DFT results

According to r2SCAN meta-GGA, Al$_6$MnGe$_2$ in P$\bar{6}$2m, no. 189 (lattice parameters set to MnAl$_6$Sn$_2$ values) has a density of states within about 0.2 eV of the Fermi level of 0.344 states/eV per atom, a spin polarisation near the Fermi level of -12.30 % and a largest spin moment on one atom of 1.898 μB. At the GGA-PBEsol level, GaAuGeSe$_4$ in I$\bar{4}$, no. 82 shows a density of 6.420 g/cm³, a mean distance to the nearest neighbour of 2.432 Å, a lattice constant a of 5.625 Å, a lattice constant c of 10.71 Å and a mean distance from the Au site to its 4 nearest neighbours of 2.575 Å. According to r2SCAN+D3(BJ), Sn$_4$HfSe$_{10}$ in P$\bar{3}$m1, no. 164 (under biaxial strain of +0.5% in the (0001) plane) has a strain normal to the (0001) plane of -0.380 %. At the GGA-PBEsol level, RhIrMoAl in Pmmm, no. 47 shows a transverse speed of sound in a polycrystal of 2.253 km/s and an elastic Debye temperature of 312.8 K.